DFT results

Compound	System	Method	Remark	Formation energy (against CH4(g) and H2(g)) [eV]	Change in adsorption energy from the clean surface (positive if weaker) [eV]
CH2C adsorbed on Ni/Si-terminated NiSi(111) precovered with 13.0 Si per nm²	1.16 nm² cell	rev-vdW-DF2	this method missed its lab check on clean surfaces	2.18	0.30